amorphous InGaZnO4 (cooled at 270 K/ps), Ga atom (bonded to 4 O; 3.32 Å from the defect) at an O vacancy holding one H (charge +1; as H on metal; the missing O was bonded to 2 In, 1 Ga and 1 Zn; nearest metals Ga at 1.8 Å, Zn at 2.2 Å, In at 2.6 Å, In at 2.8 Å and Ga at 3.3 Å)
functional: LAK on r²SCAN geometries
remark: such values missed their lab check; a learned potential made the glass
⁷¹Ga quadrupolar coupling constant C_Q: 13.6 MHz